First-principles data

Crystal  Symmetry  Case  Theory  Remark  Result
cubic Mg2Si  -  carriers: holes, per-atom: 0.1  r2SCAN meta-GGA  -  superconducting Tc at 0.1 holes/atom (r2SCAN) 0.0 K; r2SCAN-based critical temperature for superconductivity in anisotropic theory under p-type doping of 0.1 holes per atom 0.0 K; λ (r2SCAN, 0.1 holes/atom) 0.20; r2SCAN ωln for hole doping of 0.1 per atom 25.3 meV
RbTe2O6  R-3m  temperature: 300  HSE06 hybrid DFT  -  lattice part of the thermal conductivity parallel to c at 300 K (Boltzmann transport theory, HSE06 hybrid DFT) 1.48 W/mK
Ba4MgSb3O12(321) surface  Im-3m  -  r2SCAN meta-GGA  -  surface energy 0.8 J m-2
MnIr2Se4  Fd-3m  temperature: 300  Boltzmann equation in the hybrid HSE06  without scattering by spins  direction-averaged lattice thermal conductivity κ_lat at 300 K from the HSE06 phonon BTE 21.21 W/mK; smallest eigenvalue of κ_lat (HSE06, phonon BTE, T = 300 K) 21.21 W/mK; HSE06 Boltzmann-transport lattice thermal conductivity anisotropy (highest/lowest direction) at 300 K 1.00
Rb2ErGaF6  Fm-3m  gap: G0W0  derived from HSE06, and from the Bethe-Salpeter equation (on r2SCAN's bands, from G0W0's gap), with any spin-orbit correction  -  excitation energy of the lowest optically active exciton, including any spin-orbit correction 5.81 eV
Tl2CdZrSe4  I-42m  -  r2SCAN+rVV10  -  V/N 28 Å3/atom
Ba3GaN3  P21/c  -  HSEsol  -  calculated band gap 2.2 eV
Cs2Cd3Te4(011) surface  Ibam  -  r2SCAN+rVV10  -  surface energy 0.3 J m-2
Fe4Co3Al  Im-3m  -  r2SCAN meta-GGA  -  site magnetic moment (max.) 2.95 μB; Js 2.09 T; abs(P(EF)) 71 %; energy by which FM order is favored over the best competing order 158 meV per magnetic atom
InGaSe3  Cm  -  HSE06 hybrid DFT  -  calculated band gap 1.3 eV
Nb2VO4  Pbcn  -  r2SCAN+U  -  site magnetic moment (max.) 2.22 μB; Js 0.00 T; energy by which FM order is favored over the best competing order -80 meV per magnetic atom
Nb2MoGa  P42/mmc  spin-orbit: if heavy  linear response in r2SCAN  -  electron-phonon coupling constant λ 1.11
BaCN2  Pnma  -  r2SCAN meta-GGA  -  r2SCAN-calculated ε_inf 3.23
CaZrO3(10-14) surface  R-3  -  r2SCAN meta-GGA  -  surface energy 1.1 J m-2
Fe8NiPd3  P4/mmm  -  r2SCAN meta-GGA  -  site magnetic moment (max.) 3.15 μB; Js 1.92 T; abs(P(EF)) 65 %; energy by which FM order is favored over the best competing order 40 meV per magnetic atom
Ca2LaY5Te8  P4/mmm  -  r2SCAN+rVV10, from the Fermi surface  -  directionally averaged Drude plasma energy 4.52 eV
Li2Sr5Ca10Si4S18  R-3m  -  r2SCAN+rVV10  -  V/N 23 Å3/atom
Bi7Te  P-3m1  -  r2SCAN+rVV10  -  ΔHf -0.1 eV atom⁻¹
In2Al3BiSb4(01-12) surface  R3m  -  r2SCAN+rVV10  -  surface energy 0.7 J m-2
YGaH2(100) surface  Cmcm  -  r2SCAN+rVV10  -  surface energy 1.1 J m-2
TiGeO4  I41md  -  HSE06 hybrid DFT  -  V/N 10 Å3/atom
K2PbUO6  Fm-3m  -  HSE06 hybrid DFT  -  V/N 15 Å3/atom
Ti4SiC3 MAX phase  -  -  anisotropic Eliashberg theory in r2SCAN  -  superconducting transition temperature from anisotropic Eliashberg theory with the r2SCAN functional 2.7 K
CaCoO3  Pnma  -  r2SCAN meta-GGA  -  shear modulus μ 89 GPa; Young's modulus 229 GPa
Hf2TaPt6  Cmcm  gap: HSE06, wavelength: 365, period: 100, width: 27, height: 150  Meep, on r2SCAN  -  extinction ratio of the wire-grid polariser at a wavelength of 365 nm 56.2 dB; transmittance of the wire-grid polariser at a wavelength of 365 nm 65 %
LaNiGa2  Cmcm  -  r2SCAN meta-GGA  -  intraband plasma energy at the r2SCAN level 3.95 eV; line resistivity at 8 nm linewidth and 300 K (square cross-section, r2SCAN) 33.8 uOhm cm; phonon contribution to the resistivity at 77 K (Ziman formula, r2SCAN meta-GGA) 5.22 uOhm cm; r2SCAN Drude scattering time τ at 300 K 10.9 fs; r2SCAN phonon-limited TCR at 300 K 0.353 % per K; ratio of the resistivity along the least conductive direction to that along the most conductive 1.61
PbIn8O8(210) surface  Fm-3m  -  r2SCAN meta-GGA  -  workfunction 4.1 eV
zinc-blende GeC  F-43m  temperature: 300, mass of: Ge, mass: 28.1  Boltzmann equation in r2SCAN+rVV10, with Ge's mass set to 28.1  -  relative coherence contribution to the lattice thermal conductivity at 300 K (BTE, r2SCAN, one element's mass changed) 0.69 %; r2SCAN BTE 4ph share of heat-carrying phonon scattering at T = 300 K with mass substitution on one element 1.5 %; phonon MFP at 50% κL accumulation at 300 K from the r2SCAN BTE with the atomic mass of one element modified 687.3 nm; r2SCAN phonon thermal conductivity in the a direction at 300 K from Boltzmann transport theory with one element's mass artificially altered 360.73 W/mK; r2SCAN lattice thermal conductivity κ_lat in the b direction at 300 K from the Boltzmann transport equation with one element's mass altered 360.73 W/mK; c-axis lattice thermal conductivity at 300 K from the Boltzmann transport equation in r2SCAN with the atomic mass of one element altered 360.73 W/mK
RbTeO3  C2/c  -  r2SCAN meta-GGA  -  net spin moment 0.0 μ_B/atom
NaPb2LaSnSe5  Cm  -  SCAN  -  mass per unit volume 6.33 g/cm^3
ilmenite-type TiSnO3  R-3  -  HSE06 hybrid DFT  -  assured HSE06 hole DOS effective mass 0.48 m_0
CsRb2TaTe4  Pnma  -  r2SCAN+rVV10  -  V/N 43 Å3/atom